Relaxed structures from a DFT study of Cu substituting for Al at the coincidence interface of NiAl(110) with Si-terminated 3C-SiC(111)

They can include metastable forms and reference structures, such as a clean host or a free molecule. Learned potentials proposed many of the starting structures, and made any amorphous part.

A periodic cell (Al59C56CuNi60Si56), relaxed in r2SCAN with the first 48 atoms held:
232
Lattice="0 8.0993 0 -14.3177 0 0 -0.8607 0.5559 22.5271" pbc="T T T"
Ni -14.124 4.299 0.047
Ni -2.781 4.528 0.047
Al -9.763 6.338 0.011
Al -7.002 6.496 0.005
Ni -11.021 0.296 0.065
Ni -5.818 0.423 0.099
Ni -11.247 4.211 0.06
Ni -5.642 4.622 0.052
Ni -8.423 0.362 0.175
Si -0.983 2.911 19.941
Si -4.018 3.498 19.939
Si -2.995 0.574 19.981
Si -6.059 1.154 20.046
Si -12.248 2.318 19.992
Si -7.07 4.089 19.998
Si -10.185 4.643 19.998
Si -13.252 5.197 19.985
Si -1.98 5.768 19.963
Si -5.034 6.35 19.972
Si -8.126 6.944 19.963
Si -11.228 7.547 19.997
Si -14.271 8.115 19.969
Si -9.154 1.729 20.083
C -5.705 2.917 20.533
C -12.92 6.954 20.512
C -13.958 1.771 20.632
C -2.678 2.324 20.575
C -11.867 4.051 20.627
C -14.94 4.632 20.563
C -3.672 5.217 20.558
C -6.752 5.821 20.614
C -9.829 6.373 20.64
C -1.64 7.537 20.566
C -7.776 0.564 20.729
C -10.888 1.192 20.685
C -8.787 3.513 20.653
C -4.682 8.102 20.661
Ni -14.864 0.825 22.399
Ni -3.714 1.017 22.411
Al -13.605 2.851 22.443
Al -10.721 2.905 22.385
Al -2.242 3.004 22.447
Ni -9.293 4.966 22.406
Al -13.447 6.874 22.447
Al -7.948 3.015 22.503
Al -5.167 3.062 22.468
Al -2.092 6.977 22.46
Al -5.022 7.127 22.519
Al -1.281 0.373 1.845
Al -12.695 0.327 1.913
Al -4.182 0.418 1.946
Ni -14.184 2.367 1.927
Ni -5.647 2.447 1.943
Ni -2.781 2.422 1.889
Ni -14.107 6.417 1.869
Ni -11.243 6.392 1.935
Ni -2.699 6.465 1.937
Ni -11.273 2.325 1.972
Ni -8.47 2.381 1.978
Al -12.704 4.372 1.979
Al -9.839 4.383 1.991
Al -7.048 4.439 2
Al -1.287 4.419 1.96
Al -4.182 4.459 1.995
Ni -8.424 6.454 2.035
Ni -5.603 6.501 2.028
Al -9.849 0.344 2.096
Al -7.04 0.397 2.112
Ni -2.706 0.35 3.907
Ni -14.173 0.387 3.897
Al -1.248 6.452 3.949
Ni -11.325 0.382 4.023
Ni -5.573 0.352 4.027
Al -12.746 2.381 3.981
Al -9.871 2.393 4.049
Al -4.159 2.397 4.002
Al -1.314 2.384 3.957
Ni -14.161 4.405 3.966
Ni -11.302 4.395 3.992
Ni -8.452 4.419 4.024
Ni -5.594 4.44 4.005
Ni -2.717 4.434 3.988
Al -12.731 6.44 3.986
Al -4.137 6.452 3.996
Ni -8.45 0.364 4.112
Al -7.012 2.405 4.055
Al -9.894 6.429 4.057
Al -7.025 6.438 4.068
Al -1.277 0.367 5.949
Al -12.782 0.368 6.003
Al -4.118 0.366 5.987
Ni -14.194 2.398 6
Ni -11.342 2.389 6.045
Al -12.742 4.422 6.005
Al -4.156 4.4 6.011
Al -1.281 4.412 5.963
Ni -14.167 6.426 6.039
Ni -5.566 6.43 6.044
Ni -2.687 6.425 5.996
Al -9.908 0.368 6.064
Al -6.986 0.367 6.069
Ni -8.441 2.369 6.1
Ni -5.558 2.373 6.101
Ni -2.718 2.406 6.065
Al -9.893 4.419 6.064
Al -7.017 4.4 6.069
Ni -11.35 6.455 6.099
Ni -8.462 6.454 6.095
Ni -14.237 4.403 7.95
Ni -5.505 0.316 8.041
Ni -2.687 0.288 7.959
Ni -14.204 0.414 8.022
Ni -11.375 0.412 8.027
Ni -8.436 0.371 8.043
Ni -2.679 4.442 7.973
Al -4.096 6.409 8.024
Al -9.917 2.406 8.092
Al -6.981 2.38 8.146
Al -4.103 2.359 8.149
Al -1.338 2.388 8.086
Al -12.813 2.45 8.066
Ni -11.364 4.426 8.062
Ni -8.472 4.412 8.121
Ni -5.537 4.392 8.085
Al -6.991 6.424 8.075
Al -9.92 6.458 8.115
Al -1.239 6.451 8.062
Al -12.786 6.435 8.159
Al -4.085 0.311 10.039
Al -12.774 0.438 10.03
Al -1.333 0.403 10.021
Ni -11.489 2.426 10.046
Al -4.079 4.381 10.027
Al -1.234 4.44 10.034
Ni -5.444 6.408 10.023
Al -6.976 0.336 10.057
Al -9.911 0.398 10.056
Ni -8.544 2.323 10.112
Ni -14.308 2.45 10.093
Al -7.015 4.442 10.061
Al -9.97 4.462 10.055
Cu -12.87 4.553 10.075
Ni -2.615 6.356 10.061
Ni -8.402 6.534 10.065
Ni -11.34 6.607 10.194
Ni -5.522 2.279 10.258
Ni -14.19 6.62 10.306
Ni -2.749 2.315 10.843
Si -12.194 2.293 12.315
Si -2.052 5.79 12.337
Si -5.122 6.34 12.332
Si -6.08 1.162 12.431
Si -9.134 1.734 12.386
Si -0.929 2.858 12.37
Si -13.264 5.22 12.352
Si -8.162 6.888 12.378
Si -11.198 7.44 12.423
Si -14.257 7.99 12.417
Si -3.02 0.544 12.481
Si -4.092 3.437 12.487
Si -7.145 4.023 12.496
Si -10.197 4.619 12.492
C -7.786 0.551 13.04
C -10.844 1.122 13.019
C -13.905 1.68 12.998
C -2.67 2.304 13.045
C -11.911 4.03 13.045
C -0.658 4.62 12.997
C -3.738 5.198 13.028
C -4.731 8.075 13.044
C -5.771 2.877 13.12
C -8.833 3.45 13.116
C -6.785 5.776 13.083
C -9.833 6.345 13.123
C -12.889 6.908 13.113
C -1.661 7.496 13.066
Si -7.794 0.561 14.948
Si -10.856 1.138 14.931
Si -13.922 1.71 14.916
Si -11.898 4.032 14.943
Si -0.645 4.616 14.909
Si -3.72 5.197 14.931
Si -4.731 8.079 14.945
Si -2.68 2.304 14.954
Si -5.763 2.877 15.001
Si -8.826 3.452 14.994
Si -6.778 5.777 14.961
Si -9.835 6.352 14.987
Si -12.898 6.918 14.975
Si -1.659 7.499 14.953
C -1.314 1.15 15.547
C -13.6 3.456 15.544
C -2.342 4.049 15.539
C -12.557 0.571 15.569
C -4.382 1.722 15.573
C -7.459 2.297 15.614
C -10.53 2.877 15.592
C -5.41 4.628 15.582
C -8.471 5.2 15.604
C -11.536 5.769 15.597
C -14.609 6.349 15.565
C -3.363 6.934 15.561
C -6.427 7.518 15.58
C -9.491 8.102 15.591
Si -1.32 1.155 17.444
Si -13.595 3.47 17.443
Si -2.338 4.056 17.434
Si -12.567 0.578 17.462
Si -4.384 1.728 17.473
Si -7.451 2.305 17.512
Si -10.522 2.884 17.494
Si -5.403 4.63 17.467
Si -8.468 5.199 17.483
Si -11.541 5.774 17.481
Si -14.606 6.357 17.459
Si -3.356 6.94 17.456
Si -6.422 7.525 17.471
Si -9.496 8.109 17.483
C -3.017 0.582 18.081
C -6.085 1.149 18.127
C -12.232 2.317 18.1
C -0.978 2.898 18.053
C -4.029 3.479 18.051
C -7.102 4.058 18.103
C -10.167 4.628 18.11
C -13.239 5.198 18.076
C -1.988 5.793 18.061
C -5.057 6.379 18.083
C -8.127 6.955 18.093
C -11.189 7.53 18.102
C -14.271 8.116 18.069
C -9.154 1.737 18.162

A periodic cell (Al59C56CuNi60Si56), relaxed in r2SCAN with the first 48 atoms held:
232
Lattice="0 8.0993 0 -14.3177 0 0 -0.8607 0.5559 22.5271" pbc="T T T"
Ni -14.124 4.299 0.047
Ni -2.781 4.528 0.047
Al -9.763 6.338 0.011
Al -7.002 6.496 0.005
Ni -11.021 0.296 0.065
Ni -5.818 0.423 0.099
Ni -11.247 4.211 0.06
Ni -5.642 4.622 0.052
Ni -8.423 0.362 0.175
Si -0.983 2.911 19.941
Si -4.018 3.498 19.939
Si -2.995 0.574 19.981
Si -6.059 1.154 20.046
Si -12.248 2.318 19.992
Si -7.07 4.089 19.998
Si -10.185 4.643 19.998
Si -13.252 5.197 19.985
Si -1.98 5.768 19.963
Si -5.034 6.35 19.972
Si -8.126 6.944 19.963
Si -11.228 7.547 19.997
Si -14.271 8.115 19.969
Si -9.154 1.729 20.083
C -5.705 2.917 20.533
C -12.92 6.954 20.512
C -13.958 1.771 20.632
C -2.678 2.324 20.575
C -11.867 4.051 20.627
C -14.94 4.632 20.563
C -3.672 5.217 20.558
C -6.752 5.821 20.614
C -9.829 6.373 20.64
C -1.64 7.537 20.566
C -7.776 0.564 20.729
C -10.888 1.192 20.685
C -8.787 3.513 20.653
C -4.682 8.102 20.661
Ni -14.864 0.825 22.399
Ni -3.714 1.017 22.411
Al -13.605 2.851 22.443
Al -10.721 2.905 22.385
Al -2.242 3.004 22.447
Ni -9.293 4.966 22.406
Al -13.447 6.874 22.447
Al -7.948 3.015 22.503
Al -5.167 3.062 22.468
Al -2.092 6.977 22.46
Al -5.022 7.127 22.519
Al -1.279 0.379 1.844
Al -12.693 0.333 1.913
Al -4.181 0.425 1.944
Ni -14.184 2.374 1.933
Ni -2.779 2.429 1.893
Ni -5.644 2.454 1.947
Ni -14.106 6.423 1.867
Ni -11.24 6.398 1.935
Ni -2.697 6.473 1.932
Ni -11.27 2.331 1.976
Ni -8.464 2.387 1.978
Al -12.703 4.379 1.981
Al -9.835 4.389 1.993
Al -7.043 4.445 2
Al -1.287 4.425 1.961
Al -4.18 4.465 1.996
Ni -8.419 6.46 2.035
Ni -5.6 6.507 2.022
Al -9.844 0.352 2.096
Al -7.035 0.405 2.111
Ni -14.17 0.402 3.897
Ni -2.706 0.364 3.903
Al -1.251 6.464 3.946
Ni -11.317 0.397 4.023
Ni -5.566 0.368 4.024
Al -12.741 2.397 3.982
Al -9.858 2.408 4.048
Al -4.155 2.411 4.009
Al -1.319 2.4 3.963
Ni -14.164 4.416 3.975
Ni -11.297 4.408 3.997
Ni -8.438 4.432 4.022
Ni -2.716 4.446 3.993
Ni -5.585 4.456 4.008
Al -12.728 6.453 3.982
Al -4.132 6.466 3.991
Ni -8.437 0.38 4.115
Al -6.997 2.418 4.064
Al -9.883 6.443 4.052
Al -7.013 6.453 4.068
Al -1.277 0.39 5.941
Al -12.778 0.392 6.002
Al -4.114 0.384 5.985
Ni -14.195 2.43 5.99
Ni -11.325 2.415 6.041
Al -4.15 4.424 6.013
Al -1.283 4.434 5.98
Al -12.738 4.451 6.012
Ni -14.175 6.45 6.026
Ni -5.545 6.447 6.045
Ni -2.691 6.443 5.995
Al -9.892 0.395 6.066
Al -6.965 0.39 6.072
Ni -8.425 2.391 6.106
Ni -5.533 2.395 6.138
Ni -2.733 2.425 6.092
Al -9.878 4.442 6.057
Al -7.002 4.42 6.067
Ni -11.331 6.485 6.077
Ni -8.449 6.479 6.089
Ni -2.659 0.335 7.921
Ni -5.495 0.342 8.034
Ni -8.402 0.402 8.05
Ni -14.23 0.454 8.02
Ni -11.354 0.454 8.031
Al -12.801 2.448 8.022
Ni -14.215 4.44 8.001
Ni -2.71 4.465 7.971
Al -9.893 2.439 8.099
Al -1.335 2.428 8.08
Ni -8.448 4.444 8.105
Ni -5.512 4.414 8.075
Ni -11.353 4.46 8.079
Al -12.779 6.506 8.098
Al -9.901 6.493 8.103
Al -6.969 6.454 8.062
Al -4.08 6.476 8.073
Al -1.244 6.471 8.072
Al -6.962 2.413 8.159
Al -4.097 2.347 8.261
Al -6.906 0.376 10.048
Al -1.367 0.418 10.023
Al -12.791 0.45 10.019
Ni -11.491 2.449 10.04
Al -1.312 4.437 10.027
Al -12.794 4.512 10.022
Al -7.002 4.503 10.049
Ni -5.462 6.443 10.025
Ni -8.378 6.577 10.049
Al -9.881 0.426 10.051
Cu -3.985 0.399 10.092
Ni -8.516 2.361 10.128
Ni -14.278 2.492 10.059
Al -4.098 4.444 10.051
Al -9.907 4.502 10.06
Ni -2.601 6.375 10.101
Ni -11.334 6.639 10.151
Ni -5.589 2.409 10.349
Ni -14.16 6.579 10.295
Ni -2.676 2.42 10.815
Si -12.199 2.289 12.322
Si -5.123 6.331 12.325
Si -3.05 0.527 12.399
Si -6.084 1.14 12.439
Si -9.137 1.722 12.389
Si -0.938 2.858 12.373
Si -13.294 5.228 12.435
Si -2.064 5.785 12.351
Si -8.167 6.879 12.366
Si -11.206 7.434 12.408
Si -14.273 7.994 12.412
Si -4.092 3.429 12.483
Si -7.148 3.997 12.493
Si -10.202 4.613 12.492
C -7.794 0.539 13.042
C -10.852 1.116 13.017
C -13.911 1.681 12.997
C -2.681 2.281 13.025
C -0.677 4.613 13.023
C -3.747 5.188 13.036
C -4.74 8.061 13.041
C -5.773 2.861 13.119
C -8.84 3.438 13.115
C -11.92 4.03 13.053
C -6.792 5.756 13.068
C -9.84 6.34 13.118
C -12.899 6.92 13.121
C -1.678 7.498 13.054
Si -7.798 0.553 14.947
Si -10.862 1.134 14.932
Si -13.928 1.708 14.917
Si -2.685 2.294 14.939
Si -0.657 4.611 14.925
Si -3.726 5.19 14.934
Si -1.669 7.499 14.942
Si -4.734 8.07 14.94
Si -5.764 2.867 15.002
Si -8.83 3.445 14.995
Si -11.903 4.03 14.952
Si -6.783 5.766 14.954
Si -9.84 6.348 14.982
Si -12.905 6.921 14.983
C -1.319 1.146 15.543
C -13.605 3.453 15.549
C -2.352 4.039 15.541
C -12.561 0.572 15.573
C -4.384 1.714 15.57
C -7.462 2.29 15.613
C -10.534 2.873 15.593
C -5.416 4.619 15.581
C -8.476 5.194 15.6
C -11.541 5.768 15.597
C -14.617 6.349 15.565
C -3.367 6.928 15.561
C -6.431 7.509 15.575
C -9.496 8.098 15.59
Si -1.323 1.153 17.441
Si -13.598 3.468 17.447
Si -2.343 4.051 17.435
Si -12.57 0.577 17.465
Si -4.386 1.724 17.47
Si -7.453 2.301 17.512
Si -10.525 2.882 17.495
Si -5.407 4.626 17.467
Si -8.471 5.196 17.481
Si -11.543 5.773 17.482
Si -14.611 6.356 17.459
Si -3.359 6.937 17.454
Si -6.424 7.52 17.467
Si -9.498 8.107 17.482
C -3.019 0.579 18.08
C -6.086 1.145 18.125
C -12.234 2.316 18.102
C -0.981 2.895 18.053
C -4.033 3.475 18.051
C -7.105 4.055 18.102
C -10.17 4.626 18.109
C -13.242 5.198 18.076
C -1.992 5.789 18.061
C -5.059 6.375 18.082
C -8.129 6.952 18.092
C -11.192 7.529 18.103
C -14.274 8.115 18.069
C -9.156 1.735 18.161

A periodic cell (Al59C56CuNi60Si56), relaxed in r2SCAN with the first 48 atoms held:
232
Lattice="0 8.0993 0 -14.3177 0 0 -0.8607 0.5559 22.5271" pbc="T T T"
Ni -14.124 4.299 0.047
Ni -2.781 4.528 0.047
Al -9.763 6.338 0.011
Al -7.002 6.496 0.005
Ni -11.021 0.296 0.065
Ni -5.818 0.423 0.099
Ni -11.247 4.211 0.06
Ni -5.642 4.622 0.052
Ni -8.423 0.362 0.175
Si -0.983 2.911 19.941
Si -4.018 3.498 19.939
Si -2.995 0.574 19.981
Si -6.059 1.154 20.046
Si -12.248 2.318 19.992
Si -7.07 4.089 19.998
Si -10.185 4.643 19.998
Si -13.252 5.197 19.985
Si -1.98 5.768 19.963
Si -5.034 6.35 19.972
Si -8.126 6.944 19.963
Si -11.228 7.547 19.997
Si -14.271 8.115 19.969
Si -9.154 1.729 20.083
C -5.705 2.917 20.533
C -12.92 6.954 20.512
C -13.958 1.771 20.632
C -2.678 2.324 20.575
C -11.867 4.051 20.627
C -14.94 4.632 20.563
C -3.672 5.217 20.558
C -6.752 5.821 20.614
C -9.829 6.373 20.64
C -1.64 7.537 20.566
C -7.776 0.564 20.729
C -10.888 1.192 20.685
C -8.787 3.513 20.653
C -4.682 8.102 20.661
Ni -14.864 0.825 22.399
Ni -3.714 1.017 22.411
Al -13.605 2.851 22.443
Al -10.721 2.905 22.385
Al -2.242 3.004 22.447
Ni -9.293 4.966 22.406
Al -13.447 6.874 22.447
Al -7.948 3.015 22.503
Al -5.167 3.062 22.468
Al -2.092 6.977 22.46
Al -5.022 7.127 22.519
Al -1.282 0.375 1.844
Al -12.692 0.326 1.909
Al -4.182 0.419 1.946
Ni -14.182 2.367 1.926
Ni -5.646 2.449 1.941
Ni -2.782 2.425 1.889
Ni -14.107 6.418 1.867
Ni -11.239 6.392 1.935
Ni -2.697 6.467 1.931
Ni -11.269 2.325 1.974
Ni -8.465 2.381 1.974
Al -12.701 4.373 1.979
Al -9.835 4.383 1.99
Al -7.042 4.439 2
Al -1.287 4.419 1.96
Al -4.182 4.459 1.995
Ni -8.418 6.454 2.036
Ni -5.6 6.502 2.022
Al -9.843 0.343 2.093
Al -7.034 0.397 2.113
Ni -14.165 0.387 3.886
Ni -2.708 0.352 3.912
Al -1.247 6.451 3.941
Ni -11.317 0.38 4.017
Ni -5.566 0.352 4.033
Al -12.74 2.381 3.978
Al -9.861 2.393 4.046
Al -4.157 2.396 4
Al -1.313 2.384 3.951
Ni -14.157 4.401 3.969
Ni -11.297 4.394 3.995
Ni -8.445 4.419 4.018
Ni -5.585 4.437 4.013
Ni -2.717 4.432 3.992
Al -12.728 6.438 3.983
Al -4.135 6.451 3.989
Ni -8.445 0.362 4.11
Al -7.007 2.404 4.051
Al -9.884 6.427 4.055
Al -7.012 6.437 4.07
Al -1.271 0.371 5.935
Al -4.113 0.34 6.003
Al -12.776 0.365 5.995
Ni -14.191 2.403 5.985
Ni -11.326 2.391 6.039
Al -12.74 4.424 6.012
Al -4.152 4.427 6.028
Al -1.275 4.404 5.966
Ni -14.178 6.424 6.031
Ni -5.564 6.432 6.036
Ni -2.658 6.423 5.959
Al -9.898 0.366 6.062
Al -6.977 0.368 6.064
Ni -8.432 2.366 6.099
Ni -5.545 2.374 6.092
Ni -2.726 2.4 6.053
Al -9.879 4.419 6.059
Al -7.01 4.397 6.06
Ni -11.337 6.455 6.082
Ni -8.446 6.454 6.1
Ni -5.506 0.336 8.034
Ni -2.671 0.298 7.951
Ni -14.222 0.41 8.005
Ni -11.358 0.418 8.03
Ni -8.413 0.361 8.042
Al -12.808 2.411 8.02
Ni -14.224 4.402 8.001
Ni -2.686 4.415 7.958
Cu -4.08 6.403 8.007
Al -9.899 2.404 8.09
Al -6.966 2.37 8.145
Al -4.096 2.35 8.141
Al -1.343 2.377 8.067
Ni -11.357 4.421 8.079
Ni -8.438 4.41 8.112
Ni -5.548 4.363 8.078
Al -6.939 6.419 8.074
Al -1.276 6.434 8.064
Al -12.784 6.466 8.102
Al -9.904 6.452 8.107
Al -4.061 0.277 10.002
Al -12.79 0.405 10.015
Al -9.889 0.377 10.049
Al -1.307 0.356 10.026
Ni -11.495 2.41 10.036
Al -4.09 4.378 10
Al -1.323 4.384 10.02
Al -12.798 4.461 10.021
Ni -5.414 6.394 10.03
Al -6.953 0.325 10.056
Ni -8.533 2.309 10.109
Ni -14.295 2.45 10.068
Al -6.995 4.433 10.065
Al -9.906 4.452 10.06
Ni -2.621 6.329 10.088
Ni -8.379 6.526 10.053
Ni -11.339 6.592 10.162
Ni -5.495 2.263 10.252
Ni -14.152 6.507 10.301
Ni -2.741 2.292 10.842
Si -12.197 2.291 12.32
Si -2.063 5.787 12.342
Si -5.127 6.337 12.327
Si -6.081 1.16 12.43
Si -9.135 1.732 12.382
Si -0.936 2.856 12.373
Si -13.295 5.234 12.428
Si -8.165 6.885 12.373
Si -11.203 7.437 12.412
Si -14.266 7.999 12.42
Si -3.025 0.538 12.475
Si -4.099 3.43 12.478
Si -7.151 4.022 12.497
Si -10.203 4.621 12.492
C -7.79 0.549 13.039
C -10.848 1.121 13.016
C -13.909 1.684 13.002
C -2.675 2.3 13.045
C -11.922 4.034 13.049
C -0.678 4.616 13.019
C -3.746 5.192 13.029
C -4.735 8.072 13.043
C -5.777 2.875 13.121
C -8.841 3.448 13.116
C -6.791 5.775 13.082
C -9.839 6.346 13.121
C -12.895 6.923 13.123
C -1.665 7.493 13.067
Si -7.797 0.561 14.946
Si -10.86 1.138 14.931
Si -13.926 1.711 14.92
Si -0.657 4.613 14.924
Si -3.726 5.194 14.931
Si -4.735 8.078 14.944
Si -2.685 2.302 14.954
Si -5.766 2.875 15.001
Si -8.831 3.452 14.994
Si -11.903 4.033 14.95
Si -6.782 5.776 14.96
Si -9.839 6.353 14.985
Si -12.902 6.924 14.985
Si -1.663 7.498 14.954
C -1.318 1.149 15.548
C -13.605 3.457 15.549
C -2.351 4.046 15.546
C -12.56 0.575 15.573
C -4.386 1.72 15.573
C -7.463 2.296 15.614
C -10.534 2.877 15.593
C -5.415 4.626 15.583
C -8.475 5.2 15.603
C -11.54 5.771 15.598
C -14.613 6.35 15.569
C -3.367 6.932 15.561
C -6.43 7.518 15.579
C -9.495 8.102 15.59
Si -1.322 1.155 17.445
Si -13.597 3.47 17.447
Si -2.343 4.055 17.438
Si -12.568 0.579 17.465
Si -4.387 1.727 17.473
Si -7.454 2.304 17.512
Si -10.524 2.884 17.495
Si -5.406 4.63 17.467
Si -8.471 5.199 17.482
Si -11.542 5.775 17.482
Si -14.609 6.357 17.462
Si -3.359 6.94 17.456
Si -6.424 7.525 17.47
Si -9.497 8.11 17.482
C -3.019 0.582 18.08
C -6.087 1.149 18.127
C -12.234 2.318 18.102
C -0.981 2.898 18.054
C -4.033 3.478 18.052
C -7.105 4.058 18.103
C -10.169 4.628 18.11
C -13.24 5.199 18.078
C -1.991 5.792 18.062
C -5.059 6.378 18.083
C -8.129 6.955 18.092
C -11.191 7.53 18.103
C -14.273 8.116 18.07
C -9.156 1.737 18.161

A periodic cell (Al59C56CuNi60Si56), relaxed in r2SCAN with the first 48 atoms held:
232
Lattice="0 8.0993 0 -14.3177 0 0 -0.8607 0.5559 22.5271" pbc="T T T"
Ni -14.124 4.299 0.047
Ni -2.781 4.528 0.047
Al -9.763 6.338 0.011
Al -7.002 6.496 0.005
Ni -11.021 0.296 0.065
Ni -5.818 0.423 0.099
Ni -11.247 4.211 0.06
Ni -5.642 4.622 0.052
Ni -8.423 0.362 0.175
Si -0.983 2.911 19.941
Si -4.018 3.498 19.939
Si -2.995 0.574 19.981
Si -6.059 1.154 20.046
Si -12.248 2.318 19.992
Si -7.07 4.089 19.998
Si -10.185 4.643 19.998
Si -13.252 5.197 19.985
Si -1.98 5.768 19.963
Si -5.034 6.35 19.972
Si -8.126 6.944 19.963
Si -11.228 7.547 19.997
Si -14.271 8.115 19.969
Si -9.154 1.729 20.083
C -5.705 2.917 20.533
C -12.92 6.954 20.512
C -13.958 1.771 20.632
C -2.678 2.324 20.575
C -11.867 4.051 20.627
C -14.94 4.632 20.563
C -3.672 5.217 20.558
C -6.752 5.821 20.614
C -9.829 6.373 20.64
C -1.64 7.537 20.566
C -7.776 0.564 20.729
C -10.888 1.192 20.685
C -8.787 3.513 20.653
C -4.682 8.102 20.661
Ni -14.864 0.825 22.399
Ni -3.714 1.017 22.411
Al -13.605 2.851 22.443
Al -10.721 2.905 22.385
Al -2.242 3.004 22.447
Ni -9.293 4.966 22.406
Al -13.447 6.874 22.447
Al -7.948 3.015 22.503
Al -5.167 3.062 22.468
Al -2.092 6.977 22.46
Al -5.022 7.127 22.519
Al -1.283 0.376 1.845
Al -12.696 0.329 1.911
Al -4.182 0.422 1.946
Ni -14.186 2.37 1.932
Ni -2.782 2.427 1.885
Ni -5.647 2.453 1.941
Ni -14.108 6.42 1.864
Ni -11.243 6.394 1.933
Ni -2.7 6.469 1.934
Ni -11.274 2.328 1.977
Ni -8.467 2.383 1.979
Al -12.704 4.375 1.98
Al -9.84 4.385 1.992
Al -7.046 4.442 1.999
Al -1.288 4.422 1.96
Al -4.182 4.462 1.993
Ni -8.423 6.457 2.03
Ni -5.601 6.505 2.022
Al -9.848 0.348 2.094
Al -7.036 0.402 2.113
Ni -14.173 0.394 3.892
Ni -2.712 0.355 3.914
Al -1.25 6.457 3.942
Ni -11.325 0.392 4.021
Ni -5.566 0.354 4.033
Al -12.751 2.388 3.987
Al -4.162 2.402 3.994
Al -1.323 2.391 3.957
Ni -14.164 4.406 3.97
Ni -11.304 4.396 3.999
Ni -8.45 4.422 4.018
Ni -5.588 4.449 4.009
Ni -2.722 4.44 3.987
Al -12.732 6.445 3.981
Al -9.893 6.434 4.049
Al -4.135 6.458 3.993
Ni -8.451 0.374 4.107
Al -9.864 2.4 4.051
Al -7.003 2.409 4.059
Al -7.027 6.445 4.059
Al -1.284 0.376 5.943
Al -12.787 0.381 6
Al -4.113 0.387 6.008
Ni -14.219 2.414 6.005
Ni -11.338 2.403 6.042
Ni -2.726 2.413 6.042
Al -12.749 4.434 6.015
Al -4.153 4.395 6.019
Al -1.282 4.423 5.964
Ni -14.175 6.438 6.025
Ni -5.564 6.433 6.025
Ni -2.687 6.434 5.984
Al -9.904 0.384 6.063
Al -6.985 0.374 6.055
Ni -8.421 2.378 6.113
Ni -5.55 2.38 6.098
Al -9.887 4.426 6.058
Al -7.02 4.41 6.051
Ni -11.342 6.47 6.08
Ni -8.468 6.466 6.084
Ni -2.677 4.493 7.943
Ni -5.526 0.299 8.007
Ni -2.673 0.267 7.963
Ni -11.364 0.436 8.029
Ni -8.411 0.387 8.04
Ni -14.241 0.452 8.01
Al -12.82 2.43 8.025
Ni -14.24 4.404 8.001
Ni -5.563 4.439 8.036
Al -4.102 6.424 8.014
Al -9.9 2.418 8.093
Al -1.441 2.396 8.105
Ni -11.365 4.436 8.08
Ni -8.445 4.413 8.104
Al -6.986 6.437 8.06
Al -12.789 6.485 8.102
Al -9.91 6.469 8.102
Al -1.239 6.456 8.07
Al -6.912 2.388 8.163
Cu -4.088 2.371 8.233
Al -6.96 0.333 10.049
Al -12.799 0.429 10.014
Al -9.893 0.402 10.047
Al -4.101 0.396 9.98
Al -1.319 0.371 10.033
Ni -11.498 2.426 10.037
Al -4.106 4.32 9.954
Al -1.336 4.42 10.024
Al -12.809 4.478 10.019
Al -6.999 4.47 10.045
Ni -5.429 6.424 10.017
Ni -8.517 2.327 10.11
Ni -14.322 2.473 10.052
Al -9.912 4.469 10.056
Ni -2.649 6.363 10.069
Ni -8.393 6.541 10.055
Ni -11.34 6.614 10.155
Ni -14.151 6.537 10.316
Ni -5.61 2.31 10.397
Ni -2.726 2.309 10.866
Si -12.19 2.288 12.32
Si -2.058 5.785 12.341
Si -5.114 6.335 12.321
Si -6.08 1.148 12.449
Si -9.13 1.725 12.382
Si -0.925 2.857 12.371
Si -13.288 5.231 12.431
Si -8.162 6.879 12.369
Si -11.198 7.434 12.409
Si -14.26 7.994 12.418
Si -3.023 0.536 12.472
Si -4.091 3.434 12.484
Si -7.138 4.005 12.49
Si -10.196 4.616 12.488
C -7.787 0.541 13.042
C -10.843 1.117 13.016
C -13.902 1.681 13
C -2.669 2.299 13.042
C -0.671 4.614 13.02
C -3.74 5.192 13.029
C -4.728 8.066 13.046
C -5.766 2.868 13.128
C -8.831 3.442 13.11
C -11.915 4.03 13.05
C -6.782 5.763 13.069
C -9.834 6.341 13.119
C -12.889 6.919 13.124
C -1.662 7.491 13.065
Si -7.794 0.555 14.948
Si -10.856 1.135 14.931
Si -13.921 1.709 14.918
Si -11.898 4.031 14.95
Si -0.652 4.611 14.924
Si -3.721 5.193 14.932
Si -4.729 8.073 14.946
Si -2.68 2.3 14.952
Si -5.76 2.872 15.008
Si -8.824 3.448 14.991
Si -6.777 5.77 14.954
Si -9.835 6.349 14.983
Si -12.898 6.922 14.985
Si -1.66 7.496 14.953
C -1.314 1.147 15.546
C -13.6 3.454 15.548
C -2.347 4.044 15.545
C -12.556 0.573 15.573
C -4.38 1.717 15.574
C -7.458 2.292 15.614
C -10.529 2.874 15.591
C -5.41 4.624 15.583
C -8.47 5.196 15.6
C -11.535 5.768 15.598
C -14.609 6.348 15.569
C -3.362 6.929 15.563
C -6.426 7.512 15.576
C -9.491 8.099 15.591
Si -1.32 1.154 17.444
Si -13.595 3.468 17.447
Si -2.34 4.053 17.438
Si -12.566 0.578 17.465
Si -4.383 1.725 17.473
Si -7.451 2.302 17.512
Si -10.521 2.883 17.494
Si -5.404 4.629 17.468
Si -8.468 5.197 17.48
Si -11.54 5.773 17.482
Si -14.606 6.356 17.462
Si -3.356 6.938 17.457
Si -6.422 7.522 17.469
Si -9.495 8.107 17.483
C -3.017 0.58 18.081
C -6.084 1.146 18.125
C -12.231 2.317 18.101
C -0.978 2.896 18.053
C -4.031 3.476 18.052
C -7.102 4.057 18.102
C -10.167 4.627 18.109
C -13.238 5.198 18.077
C -1.989 5.791 18.062
C -5.057 6.377 18.083
C -8.127 6.953 18.092
C -11.189 7.529 18.103
C -14.271 8.115 18.07
C -9.154 1.736 18.161
